| crystal | symmetry | case | theory | remark | volume change per Os atom (from the pure host) [Å³] |
|---|---|---|---|---|---|
| Mo | Im-3m | ordered alloy with Os on 1 of 16 Mo sites, neutral Mo15Os cell of symmetry Pm-3m | DFT-r2SCAN | good to about 1 Å³ | -1.7 |